Within r2SCAN meta-GGA, a neutral In vacancy (site 3 of 3) in In5GaSb6 [P2] (24-atom cell) is found to have a mean outward shift of the defect site's first shell of neighbours of -0.238 Å and a largest shift of a host atom of 0.322 Å.
A neutral palladium-site vacancy (V_Pd) in Al5BaPd2 [Immm, orthorhombic] (32-atom supercell) was studied in r2SCAN meta-GGA, where its mean outward shift of the defect site's first shell of neighbours equals -0.030 Å and its largest shift of a host atom equals 0.317 Å.
A neutral indium-site vacancy (V_In) in Cu2InIrSc4 [R-3m, rhombohedral] (32-atom supercell) was studied in r2SCAN meta-GGA, where its mean outward shift of the defect site's first shell of neighbours equals -0.014 Å and its largest shift of a host atom equals 0.172 Å.
Within r2SCAN meta-GGA, a neutral iridium-site vacancy (V_Ir) in Fe6GaIr [R-3m, rhombohedral] (32-atom supercell) is found to have a mean outward shift of the defect site's first shell of neighbours of -0.127 Å and a largest shift of a host atom of 0.130 Å.
A neutral aluminum-on-niobium antisite defect (Al_Nb) in D022 Al3Nb (36-atom supercell) was studied in r2SCAN meta-GGA, where its mean outward shift of the defect site's first shell of neighbours equals 0.009 Å and its largest shift of a host atom equals 0.025 Å.
A neutral arsenic-site vacancy (V_As) (site 4 of 4) in As4Ga5InP2 [Cm, monoclinic] (36-atom supercell) was studied in r2SCAN meta-GGA, where its mean outward shift of the defect site's first shell of neighbours equals -0.119 Å and its largest shift of a host atom equals 0.487 Å.
Within r2SCAN+D3(BJ), a neutral selenium-on-bismuth antisite defect (Se_Bi) (6-fold site) in Bi4SSe2 [R-3m, rhombohedral] (28-atom supercell) is found to have a mean outward shift of the defect site's first shell of neighbours of 0.134 Å and a largest shift of a host atom of 0.150 Å.
A neutral Ga-on-Al antisite in BaGaAl [P4/nmm] (24-atom cell) was studied in r2SCAN meta-GGA, where its mean outward shift of the defect site's first shell of neighbours equals 0.000 Å and its largest shift of a host atom equals 0.033 Å.
A neutral oxygen-site vacancy (V_O) in AlCaOY2 [P4/mmm, tetragonal] (30-atom supercell) was studied in r2SCAN meta-GGA, where its mean outward shift of the defect site's first shell of neighbours equals 0.032 Å and its largest shift of a host atom equals 0.051 Å.
A neutral C-on-N antisite (next to 2 Hf and 4 Nb) in HfNb3C2N2 [Cm] (32-atom cell) was studied in r2SCAN meta-GGA, where its mean outward shift of the defect site's first shell of neighbours equals -0.014 Å and its largest shift of a host atom equals 0.061 Å.
Within r2SCAN+D3(BJ), a neutral vanadium-site vacancy (v_V) (next to 1 S and 5 Se) in S2Se2VW [P1, triclinic] (24-atom supercell) is found to have a mean outward shift of the defect site's first shell of neighbours of 0.127 Å and a largest shift of a host atom of 0.491 Å.
A neutral antimony-site vacancy (V_Sb) in AuBi2Sb [R-3m, rhombohedral] (28-atom supercell) was studied in r2SCAN meta-GGA, where its mean outward shift of the defect site's first shell of neighbours equals 0.158 Å and its largest shift of a host atom equals 0.172 Å.
Within HSE06 hybrid DFT, a neutral oxygen-site vacancy (V_O) (site 1 of 9) in AlGaO3 [Cm, monoclinic] (30-atom supercell) is found to have a mean outward shift of the defect site's first shell of neighbours of -0.126 Å and a largest shift of a host atom of 0.257 Å.
Within r2SCAN meta-GGA, a neutral niobium-on-tantalum antisite defect (Nb_Ta) in C3Nb2TaW3 [P3m1, trigonal] (36-atom supercell) is found to have a mean outward shift of the defect site's first shell of neighbours of 0.012 Å and a largest shift of a host atom of 0.012 Å.
A neutral S vacancy (next to 1 Bi and 5 Sr) in Sr3BiS4 [I4/mmm] (32-atom cell) was studied in r2SCAN meta-GGA, where its mean outward shift of the defect site's first shell of neighbours equals -0.345 Å and its largest shift of a host atom equals 2.372 Å.
A neutral sulfur-on-selenium antisite defect (S_Se) (next to 3 Hf) in HfPtS2Se2 [P3m1, trigonal] (24-atom supercell) was studied in r2SCAN+D3(BJ), where its mean outward shift of the defect site's first shell of neighbours equals -0.021 Å and its largest shift of a host atom equals 0.021 Å.